DFT results

## CoSb2O4 in P42/m
hybrid DFT (HSE06) results
ε<sub>inf</sub>: 4.42
index of refraction: 2.10
birefringence δ: 0.068
below-bandgap Fresnel reflectance: 0.126
α<sub>e</sub>: 13.8 Å³ per formula unit

## ZnAl2Te2Se2 in P1, at 600 K
r2SCAN+rVV10 results
median heat-carrier MFP: 51 nm
median phonon group velocity (heat-carrying modes): 2.2 km s⁻¹
median τ of heat-carrying phonons: 21 ps

## monoclinic MgSb<sub>2</sub>S<sub>4</sub> in C2/m
r2SCAN+rVV10 results
volume: 25.8 A^3/atom

## rhombohedral GaCrF<sub>6</sub> in R-3, T = 600 K
r2SCAN+U results
phonon frequency below which 50% of the heat is carried: 83 cm^-1
phonon frequency below which 90% of the heat is carried: 231 cm^-1

## orthorhombic Pd<sub>2</sub>As in Cmc2<sub>1</sub>
r2SCAN+SOC results
remark: The undoped crystal's own electrons and holes change the coefficient by 10 μV/K or more up to 10²¹ per cm³ at 300 K, up to 10²¹ at 600 K and up to 10²¹ at 900 K, and the second set's often at heavier doping and lower temperature too. Those values, of which some even have their sign reversed, hang on the overlap, and on giving electrons and holes the same relaxation time. r2SCAN can close a real gap. HSE06 gives these bands no gap
S<sub>undoped</sub>(300 K) with DOS scattering: -1 uV/K
S<sub>undoped</sub>(600 K) with DOS scattering: -10 uV/K
S<sub>undoped</sub>(900 K) with DOS scattering: -17 uV/K

## hexagonal WMoSe<sub>3</sub>S in P-6m2, T = 300 K
r2SCAN+rVV10 results
κ-weighted median phonon group velocity for transport along the most conductive direction: 2.4 km s⁻¹
κ-weighted median phonon lifetime for transport along the most conductive direction: 52 ps

## montroydite (HgO) in Pnma, XPS Hg 4f7/2 signal
hybrid DFT (HSE06) results
core-level binding energy referenced to the VBM: 97.27 eV

## monoclinic BaAg<sub>2</sub>SiSe<sub>2</sub>S<sub>2</sub> in C2
r2SCAN+rVV10 and r2SCAN results
piezoelectric stress coefficient e<sub>33</sub> maximized over crystal orientation: 0.29 C/m²
highest longitudinal piezoelectric charge constant d: 7.7 pC/N
largest shear piezoelectric strain coefficient: 16.9 pC/N
absolute value of the hydrostatic piezoelectric charge coefficient: 3.6 pC/N
maximum g<sub>33</sub> over all directions: 70.6 mV m/N
maximum thickness-mode electromechanical coupling coefficient k_t²: 1.3 %

## Tl2Te3 in C2/c, holes
r2SCAN+SOC results
remark: The undoped crystal's own electrons and holes change the coefficient by 10 μV/K or more up to 10¹⁸ per cm³ at 600 K and up to 10¹⁹ at 900 K, and the second set's often at heavier doping and lower temperature too. Those values, of which some even have their sign reversed, hang on the gap, and on giving electrons and holes the same relaxation time. r2SCAN usually makes a gap too narrow. HSE06 gives these bands a gap of 0.68 eV
peak thermoelectric power factor per relaxation time at 300 K: 19 ×10¹⁰ W/(m K² s)
peak thermoelectric power factor per relaxation time at 600 K: 36 ×10¹⁰ W/(m K² s)
peak thermoelectric power factor per relaxation time at 900 K: 45 ×10¹⁰ W/(m K² s)

## tetragonal Ni<sub>4</sub>Pt in I4/m
DFT (r2SCAN) results
F<sub>vib</sub>(50 K): 34 meV/atom
F<sub>vib</sub>(100 K): 32 meV/atom
F<sub>vib</sub>(200 K): 16 meV/atom
F<sub>vib</sub>(298 K): -11 meV/atom
F<sub>vib</sub>(600 K): -134 meV/atom
F<sub>vib</sub>(1000 K): -357 meV/atom

## orthorhombic Y<sub>2</sub>WO<sub>6</sub> in P2<sub>1</sub>2<sub>1</sub>2<sub>1</sub>, T = 300 K
DFT (r2SCAN) results
median heat-carrier MFP: 48 nm
median phonon group velocity (heat-carrying modes): 2.8 km s⁻¹
median τ of heat-carrying phonons: 15 ps

## monoclinic CrH<sub>2</sub>P<sub>3</sub>O<sub>10</sub>·2H<sub>2</sub>O in P2/c
r2SCAN+U+rVV10 results
remark: without LO-TO splitting
highest-frequency Γ mode without LO–TO splitting: 3735 cm^-1

## DyPtSb in F-43m
DFT (r2SCAN) results
mean Dy on-site force constant: 160 N/m
mean Pt on-site force constant: 109 N/m
mean Sb on-site force constant: 134 N/m

## sigma-Ni2P2O7 in P21/c, at 600 K
r2SCAN+U results
median heat-carrier MFP: 11 nm
median phonon group velocity (heat-carrying modes): 3.6 km s⁻¹
median τ of heat-carrying phonons: 2.3 ps

## monoclinic Ag<sub>2</sub>HgGeSe<sub>3</sub>S in Cm
HSE06+SOC results
thermopower S (undoped, best-conducting direction, 600 K): -398 uV/K
thermopower S (undoped, best-conducting direction, 900 K): -300 uV/K
intrinsic S at T = 600 K along the principal axis with the second-largest σ: -492 uV/K
intrinsic S at T = 900 K along the principal axis with the second-largest σ: -330 uV/K
S (undoped, third-best conducting axis, 600 K): -579 uV/K
S (undoped, third-best conducting axis, 900 K): -361 uV/K

## Zr3CN2 in Immm
DFT (r2SCAN) results
mean Zr on-site force constant: 230 N/m
mean C on-site force constant: 223 N/m
mean N on-site force constant: 175 N/m

## CdZnTeSe in Cc, electrons
HSE06+SOC results
peak thermoelectric power factor per relaxation time at 300 K: 1.3 ×10¹⁰ W/(m K² s)
peak thermoelectric power factor per relaxation time at 600 K: 3.7 ×10¹⁰ W/(m K² s)
peak thermoelectric power factor per relaxation time at 900 K: 6.5 ×10¹⁰ W/(m K² s)

## sulvanite Cu<sub>3</sub>NbTe<sub>4</sub>, T = 600 K
r2SCAN+rVV10 results
third-order anharmonic force in classically sampled thermal configurations as a percent of the harmonic force: 27
% of heat-carrying phonon scattering from 4ph processes: 15
percentage of lattice thermal conductivity from wave-like tunnelling: 3

## tetragonal CsN<sub>3</sub>, CB electrons
HSE06+SOC results
Seebeck coefficient S at T = 900 K and doping concentration 1e+18 cm⁻³: -749 uV/K
Seebeck coefficient S at T = 900 K and doping concentration 1e+19 cm⁻³: -551 uV/K
Seebeck coefficient S at T = 900 K and doping concentration 1e+20 cm⁻³: -354 uV/K
Seebeck coefficient S at T = 900 K and doping concentration 1e+21 cm⁻³: -165 uV/K

## triclinic Bi<sub>2</sub>O<sub>2</sub>(SO<sub>3</sub>) in P1
DFT (r2SCAN) results
remark: signs depend on the cell's orientation
piezo coefficient d21: 5.5 pC/N
piezo coefficient d22: 43.1 pC/N
piezo coefficient d23: -11.9 pC/N
piezo coefficient d24: 6.7 pC/N
piezo coefficient d25: 1.2 pC/N
piezo coefficient d26: -15.6 pC/N

## orthorhombic CsVO(PO<sub>4</sub>) in P2<sub>1</sub>2<sub>1</sub>2<sub>1</sub>
r2SCAN+U and HSE06 results
11 component of the elastic stiffness tensor in Voigt notation: 39.5 GPa
12 component of the elastic stiffness tensor in Voigt notation: 17.8 GPa
13 component of the elastic stiffness tensor in Voigt notation: 12.1 GPa
22 component of the elastic stiffness tensor in Voigt notation: 44.7 GPa
23 component of the elastic stiffness tensor in Voigt notation: 32.1 GPa
33 component of the elastic stiffness tensor in Voigt notation: 54.7 GPa

## monoclinic Gd<sub>2</sub>OS<sub>2</sub> in P2<sub>1</sub>/c
DFT (r2SCAN) results
r.m.s. amplitude of vibration of gadolinium parallel to the a axis at 298 K: 0.078 Å
√⟨u_b²⟩ of Gd at 298 K: 0.076 Å
rms displacement of Gd along c at 298 K: 0.077 Å
r.m.s. amplitude of vibration of oxygen parallel to the a axis at 298 K: 0.080 Å
√⟨u_b²⟩ of O at 298 K: 0.080 Å
rms displacement of O along c at 298 K: 0.082 Å

## orthorhombic CsLuCdTe<sub>3</sub> in Cmcm
r2SCAN+rVV10 results
root-mean-square displacement of Cs along one axis at 298 K: 0.159 Å
root-mean-square displacement of Lu along one axis at 298 K: 0.115 Å
root-mean-square displacement of Cd along one axis at 298 K: 0.133 Å
root-mean-square displacement of Te along one axis at 298 K: 0.117 Å

## orthorhombic Na<sub>2</sub>NiO<sub>2</sub> in Cmc2<sub>1</sub>, T = 300 K
r2SCAN+U results
κ-weighted median phonon group velocity for transport along the most conductive direction: 4.0 km s⁻¹
κ-weighted median phonon lifetime for transport along the most conductive direction: 3.1 ps

## trigonal Y<sub>2</sub>CuGa<sub>3</sub> in P3m1
DFT (r2SCAN) results
energy below which phonons contribute half of the electrical resistivity at 77 K: 14 meV

## orthorhombic InAlN<sub>2</sub> in Pmc2<sub>1</sub>
DFT (r2SCAN) results
Fröhlich α for holes: 1.3
electron polaron coupling constant α: 0.48

## B2 YRh in Pm-3m
DFT (r2SCAN) results
maximum phonon energy: 27 meV

## BaCuSi2P3 in P21/m, electrons
r2SCAN+SOC results
remark: The undoped crystal's own electrons and holes change the coefficient by 10 μV/K or more up to 10¹⁸ per cm³ at 900 K, and the second set's often at heavier doping and lower temperature too. Those values hang on the gap, and on giving electrons and holes the same relaxation time. r2SCAN usually makes a gap too narrow. HSE06 gives these bands a gap of 1.13 eV
Seebeck coefficient S at T = 600 K and doping concentration 1e+18 cm⁻³: -495 uV/K
Seebeck coefficient S at T = 600 K and doping concentration 1e+19 cm⁻³: -300 uV/K
Seebeck coefficient S at T = 600 K and doping concentration 1e+20 cm⁻³: -121 uV/K

## tetragonal Sr<sub>4</sub>Zr<sub>3</sub>O<sub>10</sub> in I4/mmm, CB electrons
HSE06+SOC results
maximum power factor divided by relaxation time at 600 K with a Seebeck coefficient magnitude of at least 100 μV/K: 14 ×10¹⁰ W/(m K² s)
maximum power factor divided by relaxation time at 900 K with a Seebeck coefficient magnitude of at least 100 μV/K: 26 ×10¹⁰ W/(m K² s)

## hexagonal TlCu(CO<sub>3</sub>)(OH) in P6<sub>3</sub>/m
r2SCAN+rVV10 results
F<sub>vib</sub>(50 K): 111 meV/atom
F<sub>vib</sub>(100 K): 108 meV/atom
F<sub>vib</sub>(200 K): 95 meV/atom
F<sub>vib</sub>(298 K): 75 meV/atom
F<sub>vib</sub>(600 K): -16 meV/atom
F<sub>vib</sub>(1000 K): -186 meV/atom

## orthorhombic YOF in Pnma
DFT (r2SCAN) results
remark: without LO-TO splitting
highest-frequency Γ mode without LO–TO splitting: 586 cm^-1

## LaCoAl4 in Pmma, holes
r2SCAN+SOC results
remark: The undoped crystal's own electrons and holes change the coefficient by 10 μV/K or more up to 10²⁰ per cm³ at 300 K, up to 10²¹ at 600 K and up to 10²¹ at 900 K, and the second set's often at heavier doping and lower temperature too. Those values, of which some even have their sign reversed, hang on the overlap, and on giving electrons and holes the same relaxation time. HSE06 gives these bands no gap
Seebeck coefficient S at T = 600 K and doping concentration 1e+18 cm⁻³: -9 uV/K
Seebeck coefficient S at T = 600 K and doping concentration 1e+19 cm⁻³: -9 uV/K
Seebeck coefficient S at T = 600 K and doping concentration 1e+20 cm⁻³: -6 uV/K
Seebeck coefficient S at T = 600 K and doping concentration 1e+21 cm⁻³: 21 uV/K